First-principles data

formula  symmetry  method  result  measured
Co<sub>2</sub>PtRh<sub>12</sub>  No. 87  r2SCAN  D<sub>calc</sub> 12.64 g/cm³; mean nearest-neighbour (NN) spacing 2.631 Å; unit-cell parameter a 5.978 Å; c lattice constant 11.38 Å; average nearest-neighbor distance around Pt (CN = 12) 2.703 Å; average nearest-neighbor distance around Co (CN = 12) 2.659 Å  -
K<sub>2</sub>Na<sub>2</sub>Ag<sub>2</sub>SbBi  No. 6  PBEsol  D<sub>calc</sub> 4.596 g/cm³; mean nearest-neighbour (NN) spacing 3.055 Å; unit-cell parameter a 6.407 Å; lattice parameter b 6.002 Å; c lattice constant 6.449 Å; β angle of the conventional unit cell 102.3 deg  -
Ca<sub>3</sub>LaPt<sub>2</sub>Si<sub>2</sub>  No. 6  PBEsol  D<sub>calc</sub> 6.099 g/cm³; mean nearest-neighbour (NN) spacing 2.693 Å; unit-cell parameter a 5.595 Å; lattice parameter b 4.306 Å; c lattice constant 8.263 Å; β angle of the conventional unit cell 105.3 deg  -
Pd2CoCuIn8  I4/mmm  r2SCAN  D<sub>calc</sub> 8.296 g/cm³; mean nearest-neighbour (NN) spacing 2.686 Å; unit-cell parameter a 6.297 Å; c lattice constant 12.66 Å; average nearest-neighbor distance around Co (CN = 8) 2.663 Å; average nearest-neighbor distance around Cu (CN = 8) 2.739 Å  -
Ir<sub>12</sub>Co<sub>2</sub>Ni  No. 87  r2SCAN  D<sub>calc</sub> 20.06 g/cm³; mean nearest-neighbour (NN) spacing 2.662 Å; unit-cell parameter a 6.000 Å; c lattice constant 11.42 Å; average nearest-neighbor distance around Ni (CN = 12) 2.684 Å; average nearest-neighbor distance around Co (CN = 12) 2.680 Å  -
Nb<sub>8</sub>Zn<sub>2</sub>C<sub>4</sub>AsP  No. 44  r2SCAN  D<sub>calc</sub> 7.471 g/cm³; mean nearest-neighbour (NN) spacing 2.323 Å; unit-cell parameter a 3.244 Å; lattice parameter b 25.06 Å; c lattice constant 5.620 Å; average nearest-neighbor distance around P (CN = 6) 2.570 Å  -
HfZn<sub>3</sub>AlGa<sub>2</sub>  No. 12  r2SCAN  D<sub>calc</sub> 7.241 g/cm³; mean nearest-neighbour (NN) spacing 2.749 Å; unit-cell parameter a 9.491 Å; lattice parameter b 5.556 Å; c lattice constant 5.695 Å; β angle of the conventional unit cell 124.3 deg  -
ZrS<sub>2</sub> (zirconium(IV) sulfide)  No. 186  r2SCAN+D3(BJ)  D<sub>calc</sub> 3.744 g/cm³; mean nearest-neighbour (NN) spacing 2.563 Å; average nearest-neighbor distance around Zr (CN = 6) 2.563 Å  ZrS2 (hexagonal, P-3m1): density = 3.87 g/cm³
ordered Ta<sub>0.5</sub>Nb<sub>0.5</sub>O<sub>2</sub>F  No. 44  HSE06  D<sub>calc</sub> 5.168 g/cm³; mean nearest-neighbour (NN) spacing 1.923 Å; average nearest-neighbor distance around Ta (CN = 6) 1.961 Å; average nearest-neighbor distance around Nb (CN = 6) 1.974 Å  -
ordered Mg<sub>0.5</sub>Cd<sub>0.5</sub>Te  No. 122  HSE06  D<sub>calc</sub> 4.713 g/cm³; mean nearest-neighbour (NN) spacing 2.809 Å; unit-cell parameter a 6.508 Å; c lattice constant 13.04 Å; average nearest-neighbor distance around Te (CN = 4) 2.820 Å  -
Cs₂ThI₄Br₂  I4/mmm  HSE06  D<sub>calc</sub> 4.414 g/cm³; mean nearest-neighbour (NN) spacing 3.242 Å; unit-cell parameter a 8.685 Å; c lattice constant 11.62 Å; mean nearest-neighbour (NN) separation for iodine 3.079 Å; mean nearest-neighbour (NN) separation for bromine 2.803 Å  -
RuPb<sub>2</sub>  No. 136  r2SCAN  D<sub>calc</sub> 10.93 g/cm³; mean nearest-neighbour (NN) spacing 2.679 Å; average nearest-neighbor distance around Pb (CN = 6) 3.126 Å  -
ordered Mg<sub>0.5</sub>Zn<sub>0.5</sub>In<sub>2</sub>SiN<sub>4</sub>  No. 38  r2SCAN  D<sub>calc</sub> 5.788 g/cm³; mean nearest-neighbour (NN) spacing 1.900 Å; unit-cell parameter a 6.718 Å; lattice parameter b 6.718 Å; c lattice constant 9.118 Å; average nearest-neighbor distance around Mg (CN = 4) 2.120 Å  -
Ca<sub>3</sub>ScTi<sub>2</sub>O<sub>9</sub>  No. 164  r2SCAN  D<sub>calc</sub> 3.703 g/cm³; mean nearest-neighbour (NN) spacing 2.059 Å; unit-cell parameter a 5.526 Å; c lattice constant 6.868 Å; average nearest-neighbor distance around Ca (CN = 12) 2.780 Å  -
Sc<sub>2</sub>Cu<sub>3</sub>AgAl<sub>6</sub>  No. 187  r2SCAN  D<sub>calc</sub> 4.713 g/cm³; mean nearest-neighbour (NN) spacing 2.587 Å; unit-cell parameter a 5.244 Å; c lattice constant 8.143 Å; average nearest-neighbor distance around Cu (CN = 6) 2.516 Å; average nearest-neighbor distance around Ag (CN = 6) 2.600 Å  -
ordered CsRbK<sub>0.5</sub>Na<sub>0.5</sub>As  No. 156  HSE06  D<sub>calc</sub> 3.294 g/cm³; mean nearest-neighbour (NN) spacing 3.528 Å; unit-cell parameter a 5.722 Å; c lattice constant 11.53 Å; average nearest-neighbor distance around Rb (CN = 11) 3.815 Å; average nearest-neighbor distance around Cs (CN = 11) 3.830 Å  -